tetragonal scheelite bismuth vanadate, Nb atom occupying a Bi lattice site (Nb_Bi), 1 in 4 / GGA-PBEsol / substitution energy: -1.76 eV
BeZn3Se4 [I-42m], B substituting for Be, 1 in 4 / MACE-MPA-0 (machine-learned potential) / substitution energy: 2.66 eV
Ba2Ag4SbAs3 [C222], Pb substituting for As (5-fold site), 1 in 9 / GGA-PBEsol / substitution energy: 1.05 eV
tetragonal Cu2AsO4 [I4_1/amd, tetragonal], Sn atom occupying an As lattice site (SnAs), 1 in 4 / r²SCAN / substitution energy: -0.80 eV
Y3Cu3Sb4 [I-43d], P substituting for Sb, 1 in 16 / r2SCAN+SOC (remark: doubtful: it includes the strain energy of another functional's geometry) / substitution energy: -0.02 eV
monoclinic Cu2CoSiO5 [C2/m, monoclinic], Cr atom occupying a Co lattice site (CrCo), 1 in 4 / r2SCAN+rVV10 (remark: doubtful: it includes the strain energy of another functional's geometry) / substitution energy: -2.23 eV
cubic KVCl6 [F-43m, cubic], Mo atom occupying a vanadium lattice site (Mo_V), 1 in 4 / MACE-MPA-0 (machine-learned potential) / substitution energy: 0.82 eV
orthorhombic ScPtGa [Pnma, orthorhombic], Ta atom occupying a Sc lattice site (TaSc), 1 in 8 / WC (remark: doubtful: it includes the strain energy of another functional's geometry) / substitution energy: 1.94 eV
monoclinic MnFe8Pt3 [P2/m, monoclinic], Ag atom occupying a Pt lattice site (AgPt) (next to 11 Fe and 1 Mn), 1 in 6 / MACE-MPA-0 (machine-learned potential) (remark: not the ground state) / substitution energy: 1.71 eV
stannite-type Cu2ZnGeTe4, In atom occupying a Ge lattice site (InGe), 1 in 4 / r²SCAN / substitution energy: -0.92 eV
tetragonal Y3Si2 [P4/mbm, tetragonal], Gd atom occupying an Y lattice site (GdY) (4-fold site), 1 in 18 / GGA-PBEsol / substitution energy: 0.15 eV
monoclinic CrPO5 [Cc, monoclinic], W atom occupying a Cr lattice site (WCr), 1 in 4 / GGA-PBEsol / substitution energy: -1.72 eV
Ta3Sn [Pm-3n], Hf substituting for Ta, 1 in 24 / HSE / substitution energy: 0.21 eV
AgCd2InSe4 [I-42m], Zn substituting for Ag, 1 in 4 / HSE / substitution energy: 0.18 eV
tetragonal Ca8Sb5Te [I-4, tetragonal], As atom occupying a Sb lattice site (AsSb) (site 1 of 2), 1 in 10 / BEEF-vdW (remark: doubtful: it includes the strain energy of another functional's geometry) / substitution energy: -0.24 eV
MgTi2Sn [P4/mmm], In substituting for Mg, 1 in 8 / HSE / substitution energy: -0.41 eV
tetragonal ditungsten boride (W2B) [I4/mcm, tetragonal], Ge atom occupying a W lattice site (GeW), 1 in 16 / vdW-DF-cx (remark: doubtful: it includes the strain energy of another functional's geometry) / substitution energy: 1.96 eV
tetragonal Nb2Pd [P4/nmm, tetragonal], Ag atom occupying a Pd lattice site (AgPd), 1 in 8 / r2SCAN+D3(BJ)-ATM / substitution energy: 1.09 eV
tetragonal Ir5Sn7 [I4mm, tetragonal], Pt atom occupying an Ir lattice site (PtIr) (9-fold site), 1 in 15 / SevenNet-0 (machine-learned potential) / substitution energy: -0.50 eV
monoclinic potassium niobate (KNbO3) [Pm, monoclinic], Hf atom occupying a K lattice site (HfK), 1 in 6 / r²SCAN (remark: doubtful) / substitution energy: 0.31 eV
monoclinic Sn2Mo2S7Te [Cm, monoclinic], Se atom occupying a S lattice site (SeS) (site 4 of 5), 1 in 28 / HSE / substitution energy: 0.28 eV
tetragonal copper cobalt tin sulfide (Cu2CoSnS4) [I-42m, tetragonal], Pb atom occupying a Cu lattice site (PbCu), 1 in 8 / MACE-MPA-0 (machine-learned potential) / substitution energy: 0.91 eV
CdHg2STe2 [Cm], Li substituting for Cd, 1 in 6 / r2SCAN+D3(BJ)+SOC (remark: doubtful: it includes the strain energy of another functional's geometry) / substitution energy: -0.54 eV
hexagonal potassium vanadium antimonide (KV3Sb5) [P6/mmm, hexagonal], Ga atom occupying a Sb lattice site (Ga_Sb) (6-fold site), 1 in 15 / OFR2 / substitution energy: -0.09 eV